First-principles data

CdLiSeH (No. 166); r²SCAN; calculated Eg^dir: 2.533 eV
Hf₃SiO (No. 63), under 4.5 GPa pressure; r²SCAN; lattice constant a: 3.403 angstrom; b-axis length: 10.85 angstrom; unit-cell parameter c: 8.305 angstrom; theoretical density: 12.56 g/cm3; average nearest-neighbour interatomic distance: 2.326 angstrom; minimum first-shell distance around Si: 2.634 angstrom